Task: estimate the r²SCAN result for a (001)-oriented Zr6ON2 surface (Pnnm) (terminated by half a layer of Zr2O, with Zr2N beneath).
Answer: surface energy 2.04 J/m²